Computed values

| crystal | space group | case | theory | average distance from Zn to its 4 nearest neighbors [Å] | average distance from Cd to its 4 nearest neighbors [Å] |
|---|---|---|---|---|---|
| ZnCdTaN3 | Cm | 2 + 2 superlattice | r²SCAN | 2.097 | 2.242 |